Simulation summary

With PBEsol+D3(BJ), we obtain for monoclinic Ga2SSe2 (space group Cc) (remark: doubtful: it includes the strain energy of another functional's geometry) an E_f of -0.60 eV atom⁻¹.
Calculations on Pb3HgS4 (space group P4/mmm) with PET-MAD-S 1.6 (machine-learned potential) yield an E_f of -0.53 eV atom⁻¹.
With LDA, we obtain for tetragonal Mn2Fe2PtNi3 intermetallic (space group I4mm) (remark: doubtful: it includes the strain energy of another functional's geometry) an E_f of 0.01 eV atom⁻¹.
Calculations on tetragonal TiPdAu intermetallic (space group I4mm) with SevenNet-l3i5 (machine-learned potential) yield an E_f of -0.58 eV atom⁻¹.